DFT results

Compound	System	Method	Remark	B-Ga distance at the transition state (a bond that the reaction forms) [Å]	B-B distance at the transition state (a bond that the reaction breaks) [Å]	B-H distance at the transition state (a bond that the reaction breaks, shorter of two) [Å]	B-H distance at the transition state (a bond that the reaction breaks, longer of two) [Å]	Lower bound on the transition state's imaginary frequency [cm-1]
2×1-reconstructed Ge(001), otherwise H-terminated	reaction B2H6(g) → BH3* + BH3(g) (dissociative adsorption; one BH3 stays on the Ga atom) at the two atoms of one dimer (bare Ge and bare Ga), 2.56 nm² cell	r²SCAN+rVV10	the saddle covers only part of the step	2.44	1.92	1.34	1.82	330